DFT results

At the vdW-DF-cx level, BaVNiP<sub>2</sub> (barium vanadium nickel phosphide) (space group I-4m2) (+1.6% (110) biaxial strain) shows a density of states within about 0.2 eV of the Fermi level of 0.470 states/eV per atom, a spin polarisation near the Fermi level of 49.59 % and a largest spin moment on one atom of 0.852 μB.
At the mBEEF level, MoPt2Ni2 (space group C2/m) shows a volume of 13 Å³ per atom.
At the r²SCAN level, KYS2 (space group R-3m) (+2% biaxial strain in the (11-20) plane, other dimensions held) shows an energy relative to the unstrained cell of 6.884 meV/atom and a mean in-plane stress, positive in tension of 2.036 GPa.
At the GGA-PBEsol level, NaCdPO<sub>4</sub> (space group I-4) shows an energy of formation of -2.0 eV per atom.
At the GGA-PBEsol level, NiCu<sub>3</sub>Ag intermetallic (space group Cm) shows an energy of formation of 0.1 eV per atom.
At the PET-OMAD-S (machine-learned potential) level, Ca2AgSi (space group Fm-3m) shows a lowest optical phonon at the zone centre (negative if imaginary) of 79.43 cm⁻¹.
According to PET-OMAD-S (machine-learned potential), CdZn<sub>5</sub>Se<sub>2</sub>Te<sub>4</sub> (space group P3m1) has a bulk modulus of 50 GPa.
According to HSE, KLuO<sub>2</sub> (potassium lutetium oxide) (space group P6<sub>3</sub>/mmc) (shear strain of +2.25% between the [1-100] and [11-20] directions) has a lowest optical phonon at the zone centre (negative if imaginary) of 39.87 cm⁻¹.
At the HSE level, Ba<sub>2</sub>CaSeO<sub>6</sub> (space group Fm-3m) shows a calculated band gap of 4.5 eV.
At the DFT-LDA level, NaLiO2 (space group P63/mmc) shows a static permittivity of 6.
At the r²SCAN level, La<sub>2</sub>TlO<sub>4</sub>F (space group C2/m) shows a bulk modulus of 120 GPa.
According to optB88-vdW, LaSe<sub>2</sub> (lanthanum selenide) (space group Immm) (+2.25% biaxial strain in (010), no Poisson relaxation) has an energy relative to the unstrained cell of 8.678 meV/atom and a mean in-plane stress, positive in tension of 2.022 GPa.
According to PET-OMAD-S (machine-learned potential), stannite-type Cu<sub>2</sub>HgSiTe<sub>4</sub> has a mean lattice thermal conductivity at 300 K of 2.145 W/(m K), a lattice thermal conductivity across the c axis at 300 K of 2.301 W/(m K), a lattice thermal conductivity along the c axis at 300 K of 1.833 W/(m K) and a mean lattice thermal conductivity at 300 K with a single isotope of each element of 2.162 W/(m K).
At the r²SCAN level, zircon-type ScVO4 (space group I41/amd) shows a highest zone-centre vibration of the computed cell of 938.2 cm⁻¹.
According to vdW-DF3-opt1, ZnIn<sub>2</sub> intermetallic (space group Cmmm) has a density of states within about 0.2 eV of the Fermi level of 0.426 states/eV per atom.
According to r²SCAN, ordered MgSe<sub>0.75</sub>Te<sub>0.25</sub> (space group R3m) has a lowest optical phonon at the zone centre (negative if imaginary) of 35.95 cm⁻¹.
According to GGA-PBEsol, TaMnIr2 (space group I-4m2) (remark: not the ground state) has a bulk modulus of 270 GPa.
According to HSE, GeBiF<sub>5</sub> (space group C2/c) has a calculated band gap of 4.0 eV.
At the GGA-PBEsol level, GaSb (gallium antimonide) (space group Pa-3) shows an energy of formation of 0.0 eV per atom. Measurements on GaSb (F-43m) find a formation enthalpy of -41.8 kJ/mol (298 K).
According to GGA-PBEsol, Mg<sub>3</sub>TaN<sub>3</sub> (magnesium tantalum nitride) (space group Cmcm) (+2% (100) biaxial strain) has a volume of 13 Å³ per atom.
According to HSE, Sr<sub>6</sub>SbAs<sub>2</sub>Br<sub>3</sub> (space group C2/m) has a calculated band gap of 1.9 eV.
According to HSE, Ta2Ni3Rh (space group R-3m) has a calculated band gap of 0.0 eV.
According to HSE12, BaMg<sub>4</sub>Sn<sub>2</sub>Si (barium magnesium tin silicide) (space group P4/mmm) (remark: without LO-TO splitting) has a top optical phonon of 296 cm⁻¹.
At the SevenNet-l3i5 (machine-learned potential) level, Mn4GaC (space group I422) (remark: not the ground state; doubtful: it relaxed to a cell whose proportions differ from the given one's by over 8%; without LO-TO splitting) shows a top optical phonon of 388 cm⁻¹.